DFT results

Task: estimate the the study of doping limits (r2SCAN, against HSE06's band edges) result for monoclinic Sm2Ta2O7Cl2 (space group C2/m, No. 12).
Answer: n-type doping limit below the conduction-band bottom -0.33 eV and p-type doping limit above the valence-band top 1.13 eV

Task: estimate the HSE06 result for calcite-type AlBO3.
Answer: calculated least direct gap 8.07 eV

Task: estimate the LDA result for monoclinic Ni3Cu7 (space group C2/m, No. 12).
Answer: repulsion by spin fluctuations μₛ 0.13

Task: estimate the r2SCAN+rVV10 result for tetragonal GeSi2S6 (space group I-42d, No. 122).
Answer: net magnetic moment 0.00 μB per atom

Task: estimate the r²SCAN result for Sc5HfN5 (space group C2/m).
Answer: shear modulus 146 GPa and Young's modulus 350 GPa

Q: What does r²SCAN give for a (01-12)-oriented trigonal Sr3MgTa2O9 surface (space group P-3m1, No. 164)?
A: The ionization potential is 5.85 eV.

Q: What does RPBE give for MgAlSi (space group Pnma) (remark: −2.14 eV and −1.89 eV on other faces)?
A: The adsorption energy of O by RPBE is -2.10 eV.

Task: estimate the HSE06 result for MgHg3Se4 (space group P-43m).
Answer: calculated least direct gap 0.76 eV

Task: estimate the r²SCAN result for hexagonal YRu2 (space group P6_3/mmc, No. 194).
Answer: size of the spin polarisation at Fermi level 11 %

Task: estimate the r²SCAN result for monoclinic Mg6SeS5 (space group C2/m, No. 12).
Answer: bulk modulus 77 GPa

Q: What does the study of doping limits (r2SCAN, against HSE06's band edges) give for SrCa2O3 (space group P-3m1)?
A: The n-type doping limit below the conduction-band bottom is 0.11 eV and the p-type doping limit above the valence-band top is 0.09 eV.

Q: What does HSE06 give for monoclinic V5S8 (space group C2/m, No. 12)?
A: The calculated band gap is 0.97 eV.